DFT results

Within optB86b-vdW on r2SCAN geometries, dissolved Li in RhAl (Pm-3m) (rich limits set by the pure elements or spontaneous vacancies, ignoring other compounds) (remark: the same calculation in r2SCAN missed its lab check; this route is in doubt) is found to have an equilibrium activation energy Q for diffusion via Rh vacancies in the Rh-rich limit, measured from its lowest-energy site of 8.11 eV and an activation energy for Rh-vacancy-mediated diffusion at equilibrium under Al-rich conditions, referenced to the most stable site of 3.27 eV.